Calculated properties

Q: What does DFT (r2SCAN) give for Ti3Au2C2 (R-3m)?
A: The volume is 13 Å³/atom.

Task: estimate the hybrid DFT (HSE06) result for SrCe2O4 (Pnma).
Answer: computed least direct gap 2.12 eV and computed band gap with spin-orbit coupling 2.00 eV